r2SCAN+rVV10 gives the reaction Si-N + H2O → Si-OH + H-N of one molecule with one Si-N bond in Hf2Si2O5N2 with an amorphous structure (at one 1.69 Å bond picked as typical, with the attacked Si bonded to 3 O and 1 N, and the leaving N to 2 Si and 1 Hf at angles of 121° and 139° to the bond) (remark: not checked against measurements; a learned potential made the glass; other bonds change too; the search is unsure in glasses with a metal) an encounter complex energy relative to the infinitely separated molecule and glass of -0.35 eV.